Computed values

| Crystal | Space group | Functional | Volume [Å³/atom] |
|---|---|---|---|
| Ag1 Ba2 C1 | No. 2 | r²SCAN | 36 |